Computed values

HSE06@PBE gives an isolated sheet of 2H-SnS2 (layer count 2) a conduction band minimum below the vacuum level of 4.98 eV. Experiment gives SnS2 (P-3m1) an electron affinity of 4.2 eV. PBE+D3(BJ) predicts that a sheet of Sc2Sb2SeTe5 (space group Cm) (2 layers) (remark: doubtful: the k-points may have missed a band edge, or a crossing of bands) has a valence band maximum below the vacuum level of 4.92 eV. MACE-MPA-0 (machine-learned potential) predicts that Sr4Sc2TaNbO12 (space group I4/mmm) has an atomic volume of 13.8 A^3/atom. DFT (PBE) predicts that the (100) surface of SnSiO4 (space group P-421m) (6.7 Å film) has a calculated minimum direct band gap of 1.840 eV.